Simulation summary

formula  symmetry  case  method  remark  CBM effective mass [m₀]  measured
Ga2Al2SnO8  C2/m  +1% biaxial strain in the (100) plane  r2SCAN  -  0.33  -
HfZrO$_{4}$ (HZO)  Pc  -  SCAN  -  1.99  -
In$_{3}$GaAl$_{2}$N$_{6}$  P3m1  under uniaxial strain of -3% in the [0001] direction  PBEsol  -  0.11  -
wurtzite gallium(III) phosphide  P6$_{3}$mc  -  r2SCAN  -  0.19  GaP (F-43m): electron mass = 0.35 m_e (298 K)
Li$_{8}$SiGeO$_{8}$  Amm2  -  PBE+D3(BJ)  -  0.65  -
AlInO$_{3}$  R3c  -  PBE+D3  -  0.31  -
HfSi$_{3}$O$_{8}$  P3m1  -  PBE  -  0.84  -
BiFeAl2O6  R3  -  PBEsol  not the ground state; doubtful  3.85  -
Cu2InGaO4  C2/m  at 5 GPa  mBJ  -  0.56  -
SbSI (antimony sulfide iodide)  Pnma  -  r2SCAN+rVV10  -  0.35  -
Al2SeS  R3m  at 4.5 GPa  PBE+D3(BJ)  -  0.39  -
Si$_{2}$GeN$_{4}$  P2$_{1}$/m  biaxially strained by +1.2% in the (100) plane  PBEsol  -  0.42  -
GeSiO$_{4}$  Fmmm  at 8 GPa  PBEsol  -  0.57  -
Sc$_{5}$AlN$_{6}$  P31m  -  vdW-DF-cx  -  0.46  -
GeSc$_{4}$Te$_{7}$  P$\bar{3}$m1  biaxially strained by +0.8% in the (0001) plane  vdW-DF-cx  -  0.67  -
beta-tetrabromosilane  -  biaxially strained by +1.5% in the (100) plane  r2SCAN+D3(BJ)  -  0.73  -